DFT results

Nb13Au3 (Pmmm), neutral Au-on-Nb antisite (site 3 of 6), 32-atom cell, Nb-rich
functional: PBEsol
defect formation energy: 0.71 eV

(11-20)-oriented trigonal TlNiGaF6 surface (P312, No. 149), 10.4 Å film
functional: PBEsol
largest atomic spin magnetic moment: 1.670 μB

orthorhombic IrPdGe2 (Pmn21, No. 31)
functional: SevenNet-l3i5 (machine-learned potential)
lowest ω_opt(Γ) (< 0 if imaginary): 61.70 cm⁻¹

trigonal Sr3FeCu2O9 (P-3, No. 147), neutral Sr vacancy (site 2 of 2), 45-atom cell
functional: r2SCAN
avg. 1NN radial relaxation around the defect (+ outward, − inward): 0.100 Å
maximum atomic displacement in the host lattice: 0.136 Å

(110)-oriented orthorhombic Mg3Pd3Ga2 surface (Cmcm, No. 63), 7.7 Å film
functional: optB88-vdW
work function Φ: 3.62 eV

monoclinic HfZrTi2S8 (P2/m, No. 10)
functional: r2SCAN+D3(BJ)
volume per atom: 20.7 A^3/atom

monoclinic MgCd2ZnO4 (C2/m, No. 12), substitutional Hg on the Cd site, 1 in 8
functional: r2SCAN
substitutional energy: 2.20 eV

IrRh2Pt (P4/mmm), (110) surface, 9.6 Å film
functional: r2SCAN
average nearest-neighbor distance ⟨dNN⟩: 2.633 Å
film thickness t from the outermost nuclear positions: 7.604 Å
min. internuclear distance: 2.586 Å

Hf5Ga2Sb (Fmmm), neutral Sb-on-Ga antisite, 32-atom cell
functional: r2SCAN
average DOS within approximately ±0.4 eV of the Fermi level: 0.845 states/eV per atom

Ba4TeI4 (C2/m), (010) surface, 7.3 Å film
functional: PBEsol
work function Φ: 2.20 eV

Ba3CaF8 (I4/mmm), neutral Ba vacancy (site 1 of 2), 24-atom cell
functional: GAM
M_tot per cell: 2 μB
largest atomic spin magnetic moment: 0.154 μB

tetragonal Pt4PdAu (P4/mmm, No. 123), neutral Pt on the Pd site, 24-atom cell, from the pure elements
functional: r2SCAN
defect formation energy: 0.00 eV

orthorhombic FeZn2Al4Ga2 (Amm2, No. 38)
functional: r2SCAN
remark: doubtful: the cell and its end members may not have kept one structure
ΔE_mix vs. P-62m FeZn2Al6 and P-62m FeZn2Ga6: -2.085 meV atom⁻¹

orthorhombic PbVO3Cl (Pnma, No. 62), neutral Pb self-interstitial, 48-atom cell
functional: r2SCAN
M_tot per cell: 2 μB
largest atomic spin magnetic moment: 0.726 μB

Rb2CoSe2 (Ibam)
functional: r2SCAN+rVV10
remark: not the ground state
largest atomic spin magnetic moment: 2.457 μB

hexagonal CrIr3 (P63/mmc, No. 194), neutral Ir on the Cr site, 24-atom cell
functional: PBEsol
average DOS within approximately ±0.4 eV of the Fermi level: 0.885 states/eV per atom
spin polarisation in the vicinity of the Fermi level: 5.96 %
M_tot per cell: 1.211 μB
largest atomic spin magnetic moment: 0.444 μB

FePd2Zn, thin film exposing the (110) face, about 8 Å thick, with In for the outermost Zn
functional: PBEsol
largest atomic spin magnetic moment: 3.125 μB

monoclinic TaSn2S6 (C2/m, No. 12), free-standing 2D crystal, 1 layer
functional: rVV10
energy of cleavage: 0.36 J m⁻²

(100)-oriented orthorhombic Cd2SSe surface (Pmmn, No. 59), 3.9 Å film
functional: PBEsol
ionization energy: 5.31 eV

trigonal Pd6BC (P312, No. 149)
functional: r2SCAN
volume per atom: 13.2 A^3/atom

trigonal HfSn2Se6 (P-31m, No. 162), free-standing 2D crystal, 3 layers
functional: LDA
ionization energy: 6.19 eV

monoclinic ZrSeTe (C2/m, No. 12), free-standing 2D crystal, 1 layer
functional: r2SCAN+D3(BJ)
electron affinity χ: 5.01 eV

(11-20)-oriented rhombohedral CdIn4P4Se surface (R3m, No. 160), 6.3 Å film
functional: HSE06
electron affinity χ: 4.29 eV

Ta5VCo10 (Immm)
functional: PBEsol
formation energy from the elements: -0.20 eV/atom

(110)-oriented orthorhombic IrGaGe2 surface (Cmcm, No. 63), 7.1 Å film
functional: BLYP
remark: doubtful: it includes the strain energy of another functional's geometry
surface energy σ: 0.70 J m⁻²

(11-20)-oriented rhombohedral Mg3TiRh4 surface (R-3m, No. 166), 10.9 Å film
functional: r2SCAN+D3(BJ)
average DOS within approximately ±0.2 eV of the Fermi level: 0.452 states/eV per atom

(100)-oriented tetragonal ScAlGe surface (P4/nmm, No. 129), 7.7 Å film
functional: LDA
average DOS within approximately ±0.2 eV of the Fermi level: 0.642 states/eV per atom

(110)-oriented tetragonal ScTe surface (P4/nmm, No. 129), 8.4 Å film
functional: r2SCAN
average nearest-neighbor distance ⟨dNN⟩: 2.820 Å
film thickness t from the outermost nuclear positions: 6.177 Å
min. internuclear distance: 2.741 Å

(10-10)-oriented hexagonal Mg3ZnAl3Ge2 surface (P-62m, No. 189), 5.8 Å film
functional: r2SCAN-L
remark: doubtful: it includes the strain energy of another functional's geometry
surface energy σ: 0.82 J m⁻²

TaW2Mo (Fm-3m), (110) surface, 4.5 Å film
functional: PBEsol
average DOS within approximately ±0.2 eV of the Fermi level: 0.958 states/eV per atom

trigonal WVS3Se (P3m1, No. 156), substitutional P on the S site (site 1 of 6), 1 in 18
functional: HSE06+D3(BJ)
substitutional energy: 2.10 eV

Fe2Co2PtNi3 (Pmm2), neutral Pt vacancy, 32-atom cell, from the pure elements
functional: PET-OMat-S (machine-learned potential)
defect formation energy: 2.15 eV